Simulation summary

- Si dangling bond (backed by three O) near the interface of nitrided SiO2 on Si0.75Ge0.25(110) strained to Si, 6.1 Å into the amorphous SiO2 from interface 1, total charge 0, reaction: Si• + H2 → Si-H + H: DFT-r2SCAN (remark: one path at one site in one model; only H's modes are counted; the same calculation in HSE06 missed its lab check) zero-point energy contribution to the forward reaction barrier for hydrogen (¹H) -0.116 eV, change in forward barrier height due to zero-point energy, deuterated -0.082 eV, ΔZPE of the reverse barrier with hydrogen -0.059 eV, zero-point contribution to the barrier of the back reaction with deuterium -0.041 eV, ZPE correction to the reaction energy (H) -0.057 eV, ΔZPE of reaction for D -0.040 eV